Cs2SnCl4Br2 [I4/mmm], neutral Cu interstitial, 36-atom cell, from the pure elements by HSE06 hybrid DFT (remark: doubtful: it includes the strain energy of another functional's geometry) -> E_f 1.41 eV
CsCdTlCl6 [P312], neutral missing Cl atom, 27-atom cell, chemical potentials of the pure elements by HSE06 hybrid DFT -> E_f 1.56 eV
HfTi4C5 [I4/m], neutral Ti vacancy, 40-atom cell, from the pure elements by PET-MAD-S 1.6 (machine-learned potential) -> E_f 8.90 eV
Cs3IrF6 [C2/m], neutral Cs vacancy (9-fold site), 30-atom cell, from the pure elements by DFT (PBEsol) -> E_f 2.44 eV
CaPtSn [P31m], neutral missing Pt atom (next to 6 Ca and 3 Sn), 27-atom cell, chemical potentials of the pure elements by r2SCAN meta-GGA -> E_f 1.82 eV
MgCd3Se2Te2 [P3m1], neutral Te vacancy (site 3 of 4), 48-atom cell, from the pure elements by r2SCAN+D3(BJ)-ATM -> E_f 3.82 eV
HfZr3Se8 [R-3m], neutral Li interstitial, 24-atom cell, from the pure elements by rev-vdW-DF2 (remark: doubtful: it includes the strain energy of another functional's geometry) -> E_f -1.74 eV
NbWCo6 [P-6m2], neutral interstitial C atom, 24-atom cell, chemical potentials of the pure elements by r2SCAN meta-GGA (remark: doubtful: it includes the strain energy of another functional's geometry) -> E_f 0.57 eV
Ti6Ru7Al16 [Fm-3m], neutral Ru vacancy (site 1 of 2), 29-atom cell, from the pure elements by DFT (PBEsol) -> E_f 1.40 eV
Ca2Pt3PdSi4 [C222], neutral Pt interstitial, 30-atom cell, from the pure elements by r2SCAN meta-GGA (remark: doubtful) -> E_f 1.07 eV
Pt3Cu2 [P4/m], neutral missing Cu atom, supercell size: 30 atoms, chemical potential limit: Pt-rich by TM (remark: doubtful: it includes the strain energy of another functional's geometry) -> E_f 1.58 eV
Sr5MgZn2 [Fmmm], neutral antisite Mg on the Zn sublattice, 32-atom cell, chemical potentials of the pure elements by r2SCAN+SOC (remark: doubtful: it includes the strain energy of another functional's geometry) -> E_f 0.45 eV
SrZnSbF [P4/nmm], neutral native Zn interstitial, 32-atom cell, chemical potentials of the pure elements by HSE06 hybrid DFT (remark: doubtful: it includes the strain energy of another functional's geometry) -> E_f 2.73 eV
Sn5Ge2Si5 [P1], neutral antisite Ge on the Sn sublattice (site 2 of 5), 24-atom cell, chemical potentials of the pure elements by r2SCAN meta-GGA -> E_f -0.05 eV
Cu7Al [Fm-3m], neutral Cu-on-Al antisite, 32-atom cell, Cu-rich by DFT-LDA (remark: doubtful: it includes the strain energy of another functional's geometry) -> E_f 0.19 eV
Ga5AlAs3Sb3 [Pm], neutral antisite Al on the As sublattice (site 2 of 3), 24-atom cell, chemical potentials of the pure elements by SOGGA (remark: doubtful: it includes the strain energy of another functional's geometry) -> E_f 1.83 eV
Sc3NiAl5 [P31m], neutral antisite Sc on the Al sublattice (6-fold site), 27-atom cell, chemical potentials of the pure elements by HSE06 hybrid DFT (remark: doubtful: it includes the strain energy of another functional's geometry) -> E_f 1.40 eV
Ba4RhO6 [I4/mmm], neutral missing O atom (next to 1 Rh), 33-atom cell, chemical potentials of the pure elements by DFT (PBEsol) -> E_f 2.86 eV
Ba3Pt7Cu2 [R-3m], neutral missing Ba atom (20-fold site), 36-atom cell, chemical potentials of the pure elements by DFT (PBEsol) -> E_f 3.90 eV
Ge3SSeTe [Cm], neutral antisite S on the Se sublattice, 24-atom cell, chemical potentials of the pure elements by MACE-MPA-0 (machine-learned potential) -> E_f 0.04 eV
MoNi3 [Pm-3n], neutral antisite Mo on the Ni sublattice, supercell size: 32 atoms, chemical potential limit: Ni-rich by HSE06 hybrid DFT (remark: doubtful: it includes the strain energy of another functional's geometry) -> E_f 0.90 eV
Y2IrPt3Al4 [P-4m2], neutral Pt-on-Ir antisite, 40-atom cell, from the pure elements by r2SCAN meta-GGA -> E_f -0.40 eV
KYIn2Br6 [R3], neutral antisite Y on the In sublattice (site 2 of 2), 30-atom cell, chemical potentials of the pure elements by MACE-MPA-0 (machine-learned potential) -> E_f -0.67 eV
HgZn2SSe2 [I-4m2], neutral antisite Hg on the Se sublattice, 30-atom cell, chemical potentials of the pure elements by vdW-DF3-opt1 (remark: doubtful: it includes the strain energy of another functional's geometry) -> E_f 2.04 eV
La5Rh2Ge [Fmmm], neutral antisite La on the Rh sublattice, 32-atom cell, chemical potentials of the pure elements by DFT (PBEsol) -> E_f 2.57 eV
CrFe4Rh [F-43m], neutral antisite Fe on the Rh sublattice, 24-atom cell, chemical potentials of the pure elements by MACE-MPA-0 (machine-learned potential) -> E_f 0.53 eV
Ti3In [Pm-3m], neutral Ti vacancy, 32-atom cell, In-rich by r2SCAN meta-GGA -> E_f 1.67 eV
K4Ag2SbBi [Amm2], neutral Bi-on-Sb antisite, 32-atom cell, from the pure elements by r2SCAN meta-GGA -> E_f 0.35 eV
Ti6Al2P [P-62m], neutral Ti vacancy (14-fold site), 54-atom cell, from the pure elements by PET-OMAD-S (machine-learned potential) -> E_f 2.47 eV
MgSc4Ir2Cu [R-3m], neutral antisite Cu on the Ir sublattice, 32-atom cell, chemical potentials of the pure elements by MACE-MPA-0 (machine-learned potential) -> E_f 1.70 eV
LaIr2Ge2 [P4/nmm], neutral missing Ge atom (5-fold site), 30-atom cell, chemical potentials of the pure elements by optB88-vdW (remark: doubtful: it includes the strain energy of another functional's geometry) -> E_f 2.97 eV
NbW3Se6Te2 [P3m1], neutral Nb-on-Te antisite (site 1 of 2), 36-atom cell, from the pure elements by MS-B86bl (remark: doubtful: it includes the strain energy of another functional's geometry) -> E_f 2.78 eV